Computed values

Crystal & Space group & Theory & Result \\
\hline
2H-CuScO2 & P63/mmc & r2SCAN & density 4.59 g/cm³; energy above competing phases 12 meV/atom; cohesive energy 5.99 eV/atom \\
Cu₂NiTeO₆ & No. 24 & r²SCAN+U & density 6.24 g/cm³; energy above competing phases 21 meV/atom \\
Sr₈BiZr₇O₂₄ & No. 2 & r²SCAN0 & density 5.79 g/cm³; energy above competing phases 22 meV/atom \\
Mg₄Cu & No. 87 & r2SCAN & density 2.75 g/cm³; energy above competing phases 44 meV/atom; cohesive energy 2.16 eV/atom; states at Fermi level 0.30 per eV per atom \\